Formula & Case & Method & Mean 2D Young's modulus [N/m] \\
\hline
tungsten disulfide & two-dimensional crystal & RPBE & 133.6 \\